DFT results

compound & space group & functional & result \\
\hline
Na$_{2}$Co$_{5}$Mo$_{4}$O$_{16}$Cl$_{4}$ & P-1, triclinic & r²SCAN+U & elastic constant C$_{44}$ 23.8 GPa; elastic constant C$_{55}$ 26.0 GPa; elastic constant C$_{66}$ 21.7 GPa; elastic constant C$_{14}$ -3.7 GPa; elastic constant C$_{15}$ -1.6 GPa; elastic constant C$_{16}$ -2.9 GPa \\
FeCo$_{4}$Ge & C2/m, monoclinic & DFT (r2SCAN) & elastic constant C$_{44}$ 130 GPa; elastic constant C$_{55}$ 99.6 GPa; elastic constant C$_{66}$ 140 GPa; elastic constant C$_{15}$ -37.7 GPa; elastic constant C$_{25}$ 2.2 GPa; elastic constant C$_{35}$ 41.9 GPa \\
Sc2Se2S & Immm & DFT (r2SCAN) & elastic constant C$_{11}$ 144 GPa; elastic constant C$_{12}$ 24.1 GPa; elastic constant C$_{13}$ 24.1 GPa; elastic constant C$_{22}$ 159 GPa; elastic constant C$_{23}$ 24.9 GPa; elastic constant C$_{33}$ 78.8 GPa \\
Sr$_{2}$SnSeS$_{3}$ & Ama2, orthorhombic & r²SCAN+rVV10 & elastic constant C$_{44}$ 13.6 GPa; elastic constant C$_{55}$ 13.3 GPa; elastic constant C$_{66}$ 21.5 GPa \\